Simulation summary

Within r²SCAN+rVV10, ZnCN2 (space group R-3m, no. 166) is found to have a lattice constant a of 3.222 Å, a lattice constant c of 14.03 Å, a density of 4.165 g/cm³, a mean distance to the nearest neighbour of 1.463 Å, a shortest distance from N to its first shell of neighbours of 1.228 Å and a longest distance from N to its first shell of neighbours of 1.228 Å.